First-principles data

triclinic AuHSe (P$\bar{1}$) by vdW-DF-C09 => cell volume per atom 20.0 A^3/atom
tetragonal Ba$_3$PbS$_4$ (P4/mmm) by DFT (PBEsol) => cell volume per atom 30.4 A^3/atom
hexagonal Cs$_2$AgAuSe$_2$ (P$\bar{6}$m2) by r2SCAN meta-GGA => cell volume per atom 32.3 A^3/atom
monoclinic C$_4$O$_2$Se$_4$ (P2$_1$/c), at p = 3 GPa by rVV10 => cell volume per atom 16.4 A^3/atom
rhombohedral Ni$_3$Al$_4$ (R$\bar{3}$m) by r2SCAN meta-GGA => cell volume per atom 14.3 A^3/atom
rhombohedral CsIrF$_6$ (R$\bar{3}$m) by DFT (PBEsol) => cell volume per atom 18.3 A^3/atom
Ge2SbTe2Se (Pm) by r²SCAN+rVV10 => cell volume per atom 28.7 A^3/atom
tetragonal Ba$_2$PdHg$_3$Ga$_4$ (P$\bar{4}$m2) by r²SCAN+SOC => cell volume per atom 24.0 A^3/atom